Simulation summary

self-supporting (001)-cut sheet of tetragonal anatase (I41/amd) TiO₂ made up of 6 layers of cations, 2×2 slab, coverage of 3 HCl per 57 Å² on each face
functional: r2SCAN+rVV10
remark: not checked against measurements
in-plane surface stress τ in the direction of the 7.55 Å cell vector (positive in tension): 0.13 N/m
surface stress component perpendicular to the 7.55 Å axis (positive in tension): -0.82 N/m
absolute value of the shear surface stress τxy with x parallel to the 7.55 Å lattice vector: 0.06 N/m